Calculated properties

With DFT-r2SCAN, we obtain for D019 Mn<sub>3</sub>Ge (+2.4% biaxial strain in (11-20), no Poisson relaxation) a mean distance to the closest neighbouring atom of 2.718 Å, a shortest Ge–X distance (X in the first shell) of 2.726 Å and a first-shell Ge bond distance (max.) of 2.782 Å.
Calculations on orthorhombic strontium tin oxide in Imma, No. 74 ([010]–[100] shear strain: +1.5%) with DFT-r2SCAN yield a mean distance to the closest neighbouring atom of 2.144 Å, a shortest Sr–X distance (X in the first shell) of 2.502 Å and a first-shell Sr bond distance (max.) of 2.666 Å.
With DFT-HSE06, we obtain for BeHgS2Se2Zn2 in P2, No. 3 (sheared by +4.5% between the [001] and [010] axes) a mean distance to the closest neighbouring atom of 2.284 Å, a shortest Hg–X distance (X in the first shell) of 2.530 Å and a first-shell Hg bond distance (max.) of 2.611 Å.
Calculations on Ruddlesden-Popper Ba<sub>2</sub>ZrO<sub>4</sub> in I4/mmm, No. 139 ([110]–[001] shear strain: +6.75%) with DFT-HSE06 yield a mean distance to the closest neighbouring atom of 2.251 Å and a first-shell Ba bond distance (max.) of 3.043 Å.
With DFT-r2SCAN, we obtain for monoclinic CsKBe<sub>2</sub>Br<sub>6</sub> in Cm, No. 8 (+1.5% biaxial strain in (100), no Poisson relaxation) a mean distance to the closest neighbouring atom of 2.438 Å, a shortest Br–X distance (X in the first shell) of 2.152 Å and a first-shell Br bond distance (max.) of 2.305 Å.
With DFT-r2SCAN, we obtain for cubic perovskite potassium metatantalate (uniaxial strain ∥ [111]: +2%, transverse dimensions constant) a mean distance to the closest neighbouring atom of 2.171 Å, a shortest Ta–X distance (X in the first shell) of 2.008 Å and a first-shell Ta bond distance (max.) of 2.008 Å.
With DFT-PBEsol, we obtain for triclinic Ag<sub>2</sub>SnGeAs<sub>2</sub> in P1, No. 1 (at the lattice parameters of Au<sub>2</sub>SnGeAs<sub>2</sub>) a mean distance to the closest neighbouring atom of 2.498 Å and an average Ag-site bond length (4 nearest neighbors) of 2.547 Å.
Calculations on L12-ordered AuNi<sub>3</sub> (at the lattice parameters of AuCu<sub>3</sub>) with DFT-r2SCAN yield a mean distance to the closest neighbouring atom of 2.641 Å and an average Ni-site bond length (12 nearest neighbors) of 2.641 Å.
Calculations on Cd4SSeTe2 in P-42m (+2.25% shear strain between [001] and [100]) with DFT-HSE06 yield a mean distance to the closest neighbouring atom of 2.659 Å, a shortest Se–X distance (X in the first shell) of 2.686 Å and a first-shell Se bond distance (max.) of 2.689 Å.
Calculations on cubic YMgLa<sub>2</sub> in Fm-3m, No. 225 (at the lattice parameters of CaMgLa<sub>2</sub>) with DFT-r2SCAN yield a mean distance to the closest neighbouring atom of 3.571 Å and an average Y-site bond length (8 nearest neighbors) of 3.571 Å.
With DFT-r2SCAN, we obtain for orthorhombic CsRbAuBi in Ama2, No. 40 (at the lattice parameters of CsKAuBi) a mean distance to the closest neighbouring atom of 3.168 Å and an average Rb-site bond length (2 nearest neighbors) of 3.530 Å.
Calculations on B2AsSb in R3m (+3% uniaxial strain along [1-100], other dimensions held) with DFT-r2SCAN yield a mean distance to the closest neighbouring atom of 2.134 Å, a shortest As–X distance (X in the first shell) of 2.067 Å and a first-shell As bond distance (max.) of 2.218 Å.
Calculations on hexagonal Ti<sub>2</sub>S in P6<sub>3</sub>/mmc, No. 194 (at the lattice parameters of Zr<sub>2</sub>S) with DFT-r2SCAN yield a mean distance to the closest neighbouring atom of 2.649 Å and an average Ti-site bond length (3 nearest neighbors) of 2.649 Å.
Calculations on WCu6Sn in P4/mmm (on the lattice of WRh6Sn) with DFT-r2SCAN yield a mean distance to the closest neighbouring atom of 2.680 Å and an average Cu-site bond length (12 nearest neighbors) of 2.743 Å.
Calculations on Cs2Rb2BeAsP in R3m (+2.25% biaxial strain in the (0001) plane, other dimensions held) with DFT-r2SCAN yield a mean distance to the closest neighbouring atom of 2.957 Å, a shortest P–X distance (X in the first shell) of 1.989 Å and a first-shell P bond distance (max.) of 1.989 Å.
Calculations on LuNi4Au in F-43m (on the lattice of HfNi4Au) with DFT-r2SCAN yield a mean distance to the closest neighbouring atom of 2.515 Å and an average Lu-site bond length (16 nearest neighbors) of 2.830 Å.